Computed values

Cs₂KRhH₆ [Fm3̄m, no. 225] was studied in r²SCAN+rVV10, where its cell volume per atom equals 16.8 Å3/atom.